formula; case; functional; remark; average H–Si ICOHP of added H bonded to 1 Si [eV]; avg. H-Si bond order from ICOBI, added H on 1 Si
Si(111):H with one H on every top-layer Si atom, plus 10.4 adsorbed H per nm²; surface area of 1.15 nm² per cell; r2SCAN+rVV10; "a rebuilt layer, which a real surface needn't reach; from a provisional projection"; -6.03; 0.94